## orthorhombic Nb4PTe4 (space group Pbam, no. 55)
r2SCAN+rVV10, from the Fermi surface results
⟨ωp⟩: 1.48 eV

## trigonal TiSnSi2Se6 (space group P-31c, no. 163)
r2SCAN+rVV10 results
volume per atom: 24.8 Å3/atom